| Formula | Case | Theory | Remark | Activation barrier from the adsorbed reactant [eV] |
|---|---|---|---|---|
| Si2H6* → SiH3SiH2* + H* on acac-precovered Rh(211) (1.7 acac/nm²) | 1.78 nm² cell, acac: acetylacetonate | optB88-vdW//rev-vdW-DF2 | the same calculation in rev-vdW-DF2 missed its lab check on clean surfaces' barriers; it may split as it lands; only an estimate, as no saddle converged | 1.90 |
| the reaction MoOCl4* → MoCl4* + O* on Mo(321) precovered with 5.4 Si per nm² | 1.11 nm² cell | rev-vdW-DF2 | this method missed its lab check on clean surfaces' barriers; it may split as it lands; the barrier may be too high, as the path starts above the reactants' lowest state; further bonds break past the saddle | 0.54 |